Within ωB97M-V//ωB97X-D3(BJ), the Mn(CO)⁺ + Br + 2e⁻ channel in electron ionization of gaseous MnBr(CO) (remark: not checked against measurements) is found to have a thermochemical threshold E$_{th}$(0 K) of 10.39 eV.

the gas-phase ion-pair formation e⁻ + Ga(NH2) → Ga⁺ + NH2⁻ + e⁻ was studied in ωB97M-V//ωB97X-D3(BJ) (remark: not checked against measurements), where its thermochemical threshold E$_{th}$(0 K) equals 8.91 eV.

the gas-phase ion-pair formation e⁻ + C6H5F → C6H4F⁺ (SMILES Fc1[c]cccc1) + H⁻ + e⁻ (parent molecule: fluorobenzene) was studied in B2GP-PLYP-D3(BJ)//ωB97X-D3(BJ) (remark: not checked against measurements), where its thermochemical threshold E$_{th}$(0 K) equals 13.33 eV.

Within PBE0-D3(BJ)//ωB97X-D3(BJ), the gas-phase ion-pair formation e⁻ + GaH2(OH) → GaH2⁺ + OH⁻ + e⁻ (remark: not checked against measurements) is found to have a thermochemical threshold E$_{th}$(0 K) of 9.90 eV.

Within r2SCAN-D4//ωB97X-D3(BJ), the gas-phase dissociative electron attachment e⁻ + Me2CO → CH3C(O)CH2⁻ + H (parent molecule: acetone) (remark: not checked against measurements) is found to have a thermochemical threshold E$_{th}$(0 K) of 2.28 eV.

the gas-phase dissociative ionization e⁻ + Hf(OMe)4 → Hf(OMe)3 + OCH3⁺ (rearranged) + 2 e⁻ was studied in PBE0-D3(BJ)//ωB97X-D3(BJ) (remark: not checked against measurements), where its thermochemical threshold E$_{th}$(0 K) equals 12.24 eV.

Within B2GP-PLYP-D3(BJ)//ωB97X-D3(BJ), the gas-phase dissociative electron attachment e⁻ + ZnMe2(NH3) → ZnMe(NH3)⁻ (as loosely held pieces) + CH3 (remark: not checked against measurements) is found to have a thermochemical threshold E$_{th}$(0 K) of 2.37 eV.

the reaction SnBrI$_2$(g) + e⁻ → SnBrI(g) + I⁻(g) was studied in CCSD(T)//ωB97X-D3(BJ) (remark: not checked against measurements), where its thermochemical threshold E$_{th}$(0 K) equals -2.07 eV.

Within CCSD(T)//ωB97X-D3(BJ), the gas-phase dissociative ionization e⁻ + SiH2(OEt)2 → SiH(OEt)2⁺ + H + 2 e⁻ (remark: not checked against measurements) is found to have a thermochemical threshold E$_{th}$(0 K) of 10.21 eV.

the gas-phase dissociative ionization e⁻ + Pt(CO)2(NCMe) → Pt(CO)2 + MeCN⁺ + 2 e⁻ (NCMe: acetonitrile) was studied in r2SCAN-D4//ωB97X-D3(BJ) (remark: not checked against measurements), where its thermochemical threshold E$_{th}$(0 K) equals 12.22 eV.

Within CCSD(T)//ωB97X-D3(BJ), the gas-phase dissociative ionization e⁻ + NMe2Pr → CH3NCH2CH2CH3 + CH3⁺ + 2 e⁻ (parent molecule: N,N-dimethylpropylamine) is found to have a thermochemical threshold E$_{th}$(0 K) of 13.08 eV.

Within r2SCAN-D4//ωB97X-D3(BJ), the gas-phase ion-pair formation e⁻ + InMe(OiPr) → In(OiPr)⁺ + CH3⁻ + e⁻ (remark: not checked against measurements) is found to have a thermochemical threshold E$_{th}$(0 K) of 8.89 eV.

Within B2GP-PLYP-D3(BJ)//ωB97X-D3(BJ), the gas-phase dissociative ionization e⁻ + BBr3(PMe3) → BBr3 + PMe3⁺ + 2 e⁻ (remark: not checked against measurements) is found to have a thermochemical threshold E$_{th}$(0 K) of 9.30 eV.

Within PBE0-D3(BJ)//ωB97X-D3(BJ), the gas-phase dissociative electron attachment e⁻ + WF5(NEt2) → WF5⁻ + NEt2 (remark: not checked against measurements) is found to have a thermochemical threshold E$_{th}$(0 K) of 0.81 eV.

the gas-phase ion-pair formation e⁻ + BMeBr → BBr⁻ + CH3⁺ + e⁻ was studied in CCSD(T)//ωB97X-D3(BJ) (remark: not checked against measurements), where its thermochemical threshold E$_{th}$(0 K) equals 12.34 eV.

the gas-phase dissociative electron attachment e⁻ + Si(CF3)F → SiF⁻ + CF3 was studied in PBE0-D3(BJ)//ωB97X-D3(BJ) (remark: not checked against measurements), where its thermochemical threshold E$_{th}$(0 K) equals 1.87 eV.

the gas-phase dissociative ionization e⁻ + InCl(OH) → In(OH) + Cl⁺ + 2 e⁻ was studied in r2SCAN-D4//ωB97X-D3(BJ) (remark: not checked against measurements), where its thermochemical threshold E$_{th}$(0 K) equals 15.24 eV.

Within r2SCAN-D4//ωB97X-D3(BJ), the gas-phase dissociative electron attachment e⁻ + Hf(NMe2)2(OEt) → Hf(NMe2)2⁻ + OEt (remark: not checked against measurements; a structure keeps a stray imaginary mode) is found to have a thermochemical threshold E$_{th}$(0 K) of 4.87 eV.

Within B2GP-PLYP-D3(BJ)//ωB97X-D3(BJ), the gas-phase dissociative ionization e⁻ + Ga(tBu) → Ga + tBu⁺ + 2 e⁻ (remark: not checked against measurements) is found to have a thermochemical threshold E$_{th}$(0 K) of 8.91 eV.

Within r2SCAN-D4//ωB97X-D3(BJ), the gas-phase dissociative ionization e⁻ + Mn(OAc)2 → Mn(OAc)⁺ + OAc + 2 e⁻ (remark: not checked against measurements) is found to have a thermochemical threshold E$_{th}$(0 K) of 11.57 eV.

Within ωB97M-V//ωB97X-D3(BJ), electron-impact ion-pair formation from gas-phase Sn(OAc) giving Sn⁺ + OAc⁻ (remark: not checked against measurements) is found to have a thermochemical threshold E$_{th}$(0 K) of 7.91 eV.

the gas-phase dissociative electron attachment e⁻ + Sn(OH)(OiPr) → Sn(OH)⁻ + OiPr was studied in CCSD(T)//ωB97X-D3(BJ) (remark: not checked against measurements), where its thermochemical threshold E$_{th}$(0 K) equals 2.85 eV.

formation of the NH$_2$⁺ fragment ion via e⁻ + Ru(NH$_2$) → Ru + NH$_2$⁺ + 2e⁻ in the gas phase was studied in ωB97M-V//ωB97X-D3(BJ) (remark: not checked against measurements; an atom's spin-orbit lowering may be too small), where its thermochemical threshold E$_{th}$(0 K) equals 13.93 eV.

Within PBE0-D3(BJ)//ωB97X-D3(BJ), the ionizing electron–In(SH)$_3$ collision producing In(SH)$_2$ + SH⁺ + 2e in the gas phase (remark: not checked against measurements) is found to have a thermochemical threshold E$_{th}$(0 K) of 13.35 eV.